{"compound": "In2Ga2N3As", "space_group": "R3m", "system": "substitutional Mg impurity at the In site (MgIn) (4-fold site), 1 in every 8 substituted", "method": "DFT-LDA", "remark": "doubtful: it includes the strain energy of another functional's geometry", "substitution energy [eV]": -1.6}
{"compound": "Nb2CSe2", "system": "substitutional P impurity at the C site (PC) in a sheet, 1 in every 9 substituted", "method": "DFT (r2SCAN)", "substitution energy [eV]": 0.1}
{"compound": "Re2S3Te", "space_group": "P-1", "system": "Cl substituting for S (site 2 of 3), 1 in 18", "method": "r2SCAN+D3(BJ)", "substitution energy [eV]": 1.7}
{"compound": "GaAl4PAs4", "space_group": "P1", "system": "substitutional Sb impurity at the As site (SbAs) (site 4 of 4), 1 in every 12 substituted", "method": "DFT (PBEsol)", "substitution energy [eV]": 0.9}
{"compound": "CaFeNiSi2", "space_group": "I-4m2", "system": "substitutional Cr impurity at the Fe site (CrFe), 1 in every 5 substituted", "method": "DFT (PBEsol)", "substitution energy [eV]": 0.8}
{"compound": "InAl2P2As", "space_group": "P63mc", "system": "substitutional S impurity at the As site (SAs), 1 in every 8 substituted", "method": "DFT (r2SCAN)", "remark": "doubtful", "substitution energy [eV]": -0.1}
{"compound": "AgP2BiS6", "space_group": "P-1", "system": "substitutional Cl impurity at the S site (ClS) (site 2 of 6), 1 in every 24 substituted", "method": "DFT-LDA", "remark": "doubtful: it includes the strain energy of another functional's geometry", "substitution energy [eV]": 0.5}
{"compound": "Pt5Pd2Zn", "space_group": "Pbam", "system": "substitutional Fe impurity at the Pd site (FePd), 1 in every 8 substituted", "method": "MACE-MPA-0 (machine-learned potential)", "substitution energy [eV]": -0.5}
{"compound": "wurtzite magnesium selenide", "system": "substitutional Ag impurity at the Mg site (AgMg), 1 in every 24 substituted", "method": "PBEsol+D3(BJ)", "remark": "doubtful: it includes the strain energy of another functional's geometry", "substitution energy [eV]": 3.7}
{"compound": "AgSn5", "space_group": "Fmmm", "system": "Cu substituting for Ag, 1 in 4", "method": "PET-OMAD-S (machine-learned potential)", "substitution energy [eV]": 0.1}
{"compound": "Mo2Ru3Co3", "space_group": "P-6m2", "system": "substitutional Cr impurity at the Mo site (CrMo) (site 2 of 2), 1 in every 6 substituted", "method": "DFT (r2SCAN)", "substitution energy [eV]": 0.8}
{"compound": "ordered AlAs0.5Sb0.5", "space_group": "Pm", "system": "substitutional Zn impurity at the Al site (ZnAl) (site 1 of 6), 1 in every 12 substituted", "method": "PET-OMAD-S (machine-learned potential)", "substitution energy [eV]": 0.6}
{"compound": "sodalite-type Cd4Al6O12Te", "system": "substitutional Hg impurity at the Al site (HgAl), 1 in every 12 substituted", "method": "MACE-MPA-0 (machine-learned potential)", "substitution energy [eV]": 7.8}
{"compound": "Y4O", "space_group": "Pm-3m", "system": "substitutional Lu impurity at the Y site (LuY) (12-fold site), 1 in every 32 substituted", "method": "hybrid DFT (HSE06)", "substitution energy [eV]": -0.1}
{"compound": "AuSiAs", "space_group": "P1", "system": "substitutional P impurity at the Si site (PSi) (site 2 of 2), 1 in every 12 substituted", "method": "DFT (r2SCAN)", "substitution energy [eV]": 0.3}
{"compound": "La3IrPt2", "space_group": "C2/m", "system": "substitutional Pd impurity at the Pt site (PdPt) (site 2 of 2), 1 in every 12 substituted", "method": "rev-vdW-DF2", "remark": "doubtful: it includes the strain energy of another functional's geometry", "substitution energy [eV]": 0.6}
{"compound": "Ba2CdPoO6", "space_group": "Fm-3m", "system": "substitutional Cl impurity at the O site (ClO), 1 in every 24 substituted", "method": "DFT (r2SCAN)", "remark": "doubtful", "substitution energy [eV]": 1.4}
{"compound": "ScInGaN3", "space_group": "Cc", "system": "substitutional Cd impurity at the Sc site (CdSc), 1 in every 6 substituted", "method": "r2SCAN+D3(BJ)", "substitution energy [eV]": 6.1}
{"compound": "sodium bismuthide (Na3Bi)", "space_group": "P-3c1", "system": "substitutional Si impurity at the Bi site (SiBi), 1 in every 6 substituted", "method": "DFT (PBEsol)", "substitution energy [eV]": 2.4}
{"compound": "Ca3Cu2Al7", "space_group": "C2/m", "system": "substitutional Ag impurity at the Cu site (AgCu), 1 in every 6 substituted", "method": "hybrid DFT (HSE06)", "substitution energy [eV]": 0.2}
{"compound": "Sr3Ti2RuO9", "space_group": "Cmmm", "system": "substitutional vanadium impurity at the Ti site, 1 in every 4 substituted", "method": "r2SCAN+D3(BJ)-ATM", "remark": "doubtful: it includes the strain energy of another functional's geometry", "substitution energy [eV]": 2.0}
{"compound": "MnCo2Ge", "space_group": "Fm-3m", "system": "Ni substituting for Ge, 1 in 8", "method": "DFT (PBEsol)", "substitution energy [eV]": 1.6}
{"compound": "Hf4TaNb3N8", "space_group": "Pm", "system": "substitutional W impurity at the Hf site (WHf) (site 3 of 4), 1 in every 8 substituted", "method": "DFT (r2SCAN)", "remark": "doubtful", "substitution energy [eV]": 3.3}
{"compound": "Na3Sn2F6Cl", "space_group": "R-3c", "system": "substitutional Pb impurity at the Sn site (PbSn), 1 in every 4 substituted", "method": "hybrid DFT (HSE06)", "remark": "doubtful: it includes the strain energy of another functional's geometry", "substitution energy [eV]": 0.0}